DFT results

- SnSi₃CGe₃ [Pm]: DFT-r2SCAN shortest Sn nearest-neighbour distance 2.263 Å, longest Sn bond length in the first coordination shell 2.263 Å
- SnGe₄SiN₈ [C2/m]: DFT-PBE shortest Sn nearest-neighbour distance 2.103 Å, longest Sn bond length in the first coordination shell 2.119 Å
- Sn₄Ge₃ [C2/m]: DFT-PBE shortest Sn nearest-neighbour distance 2.946 Å, longest Sn bond length in the first coordination shell 3.758 Å
- SnGe6Si [Cm]: DFT-PBEsol shortest Sn nearest-neighbour distance 2.542 Å, longest Sn bond length in the first coordination shell 2.611 Å
- Sn₂Ge₃Si₃ [Cm]: DFT-PBEsol shortest Sn nearest-neighbour distance 2.569 Å, longest Sn bond length in the first coordination shell 2.792 Å
- SnCd₃Se₂Te₂ [C2/m]: DFT-PBEsol shortest Sn nearest-neighbour distance 2.945 Å, longest Sn bond length in the first coordination shell 3.062 Å
- SnGe7 [Cm]: DFT-PBE shortest Sn nearest-neighbour distance 2.623 Å, longest Sn bond length in the first coordination shell 2.667 Å
- SnGeSi₂O₈ [P2/m]: DFT-PBE shortest Sn nearest-neighbour distance 2.015 Å, longest Sn bond length in the first coordination shell 2.106 Å
- Ag₃Cu₉Sn₄ [Pm]: DFT-PBE shortest Sn nearest-neighbour distance 2.684 Å, longest Sn bond length in the first coordination shell 3.072 Å
- MgZn₃Sn₂Si₂N₈ [C2]: DFT-PBE shortest Sn nearest-neighbour distance 2.073 Å, longest Sn bond length in the first coordination shell 2.083 Å
- Si₆Ge₅Sn [Cm]: DFT-PBE shortest Sn nearest-neighbour distance 2.549 Å, longest Sn bond length in the first coordination shell 2.643 Å
- SnGe₈Si [Cm]: DFT-PBEsol shortest Sn nearest-neighbour distance 2.590 Å, longest Sn bond length in the first coordination shell 2.630 Å
- SnGeSiN4 [P21/m]: DFT (LDA) shortest Sn nearest-neighbour distance 1.977 Å, longest Sn bond length in the first coordination shell 2.034 Å
- Sn3Si2 [Cm]: DFT-r2SCAN shortest Sn nearest-neighbour distance 2.573 Å, longest Sn bond length in the first coordination shell 2.839 Å
- ZnSnO2 [Pm]: DFT-r2SCAN shortest Sn nearest-neighbour distance 2.103 Å, longest Sn bond length in the first coordination shell 2.301 Å
- SnSi₁₁ [Cm]: DFT-PBEsol shortest Sn nearest-neighbour distance 2.500 Å, longest Sn bond length in the first coordination shell 2.548 Å